Simulation summary

compound & system & method & remark & result \\
\hline
substrate-free Hf₀.₅Zr₀.₅O₂ film 6 cation layers thick, cut parallel to the (001) plane of the tetragonal P42/nmc crystal & indices in the a, b, c = 3.6, 3.6, 5.2 Å setting, Hf/Zr alternating plane by plane, adsorbate-free & r2SCAN+rVV10 & not checked against measurements & mean nearest-neighbor cation–anion distance in cation layer 1 from the surface (two-face average) 2.049 Å; mean nearest-neighbor cation–anion distance in cation layer 2 from the surface (two-face average) 2.110 Å; mean nearest-neighbor cation–anion distance in cation layer 3 from the surface (two-face average) 2.130 Å \\
free-standing (110) slab of monoclinic (P21/c) ZrO₂ with 8 cation layers & 3 NH₃ adsorbed on each surface per 39 Å² cell & r2SCAN+rVV10 & not checked against measurements & mean nearest-neighbor cation–anion distance in cation layer 1 from the surface (two-face average) 2.134 Å; mean nearest-neighbor cation–anion distance in cation layer 2 from the surface (two-face average) 2.158 Å; mean nearest-neighbor cation–anion distance in cation layer 3 from the surface (two-face average) 2.141 Å; mean nearest-neighbor cation–anion distance in cation layer 4 from the surface (two-face average) 2.144 Å \\
freestanding (011)-oriented HfO₂ thin film 8 cation layers thick, cut from the ferroelectric orthorhombic Pca2_1 phase & polar axis: c, adsorbed H₂O: 1 per face, cell area: 37 Å² & r2SCAN+rVV10 & not checked against measurements & average bond distance in metal layer 1 counting from the positively polarised surface 2.084 Å; average bond distance in metal layer 2 counting from the positively polarised surface 2.138 Å; average bond distance in metal layer 3 counting from the positively polarised surface 2.110 Å; average bond distance in metal layer 4 counting from the positively polarised surface 2.118 Å; average bond distance in metal layer 5 counting from the positively polarised surface 2.114 Å; average bond distance in metal layer 6 counting from the positively polarised surface 2.119 Å \\
6-cation-layer free-standing (0001) slab of hexagonal wurtzite ZnO (P63mc) & bare, faces named by its polarization as cut & r2SCAN+rVV10 & not checked against measurements; the film left that phase as it relaxed, and what it became depends on the search & average bond distance in metal layer 1 counting from the positively polarised surface 1.873 Å; average bond distance in metal layer 2 counting from the positively polarised surface 1.875 Å; average bond distance in metal layer 3 counting from the positively polarised surface 1.876 Å; average bond distance in metal layer 4 counting from the positively polarised surface 1.876 Å; average bond distance in metal layer 5 counting from the positively polarised surface 1.875 Å; average bond distance in metal layer 6 counting from the positively polarised surface 1.873 Å \\
free-standing θ-Al₂O₃(100) slab (C2/m) with 4 cation layers & hkl relative to a 11.8 Å × 2.9 Å × 5.6 Å cell, unpassivated & r2SCAN+rVV10 & not checked against measurements & mean nearest-neighbor cation–anion distance in cation layer 1 from the surface (two-face average) 1.839 Å; mean nearest-neighbor cation–anion distance in cation layer 2 from the surface (two-face average) 1.849 Å \\
4-cation-layer unsupported (101) slab of anatase TiO₂ (space group I41/amd) & 2×1 cell, with 2 × (O replaced by 2 F) on each face per 39 Å² cell & r2SCAN+rVV10 & not checked against measurements & mean nearest-neighbor cation–anion distance in cation layer 1 from the surface (two-face average) 1.922 Å; mean nearest-neighbor cation–anion distance in cation layer 2 from the surface (two-face average) 1.945 Å \\
freestanding AlN thin film with (100) surfaces and 9 cation layers derived from the Fm-3m rocksalt structure & bare surfaces & r2SCAN+rVV10 & not checked against measurements & mean nearest-neighbor cation–anion distance in cation layer 1 from the surface (two-face average) 2.011 Å; mean nearest-neighbor cation–anion distance in cation layer 2 from the surface (two-face average) 2.022 Å; mean nearest-neighbor cation–anion distance in cation layer 3 from the surface (two-face average) 2.015 Å; mean nearest-neighbor cation–anion distance in cation layer 4 from the surface (two-face average) 2.016 Å; mean nearest-neighbor cation–anion distance in cation layer 5 from the surface (two-face average) 2.015 Å \\
free-standing α-PbO₂-type (Pbcn) GeO₂(110) slab with 3 cation layers & hkl relative to a 4.3 Å × 5.3 Å × 4.8 Å cell, unpassivated & r2SCAN+rVV10 & not checked against measurements & mean nearest-neighbor cation–anion distance in cation layer 1 from the surface (two-face average) 1.868 Å; mean nearest-neighbor cation–anion distance in cation layer 2 from the surface (two-face average) 1.885 Å \\